crystal  symmetry  system  method  Néel temperature in the mean-field approximation from disordered local moments [K]
FrFeCoAs2  P4/nmm  transition: Néel  r²SCAN disordered spins, mean field  574
LiFeAs  Pnma, #62  transition: Néel  PBE disordered spins, mean field  566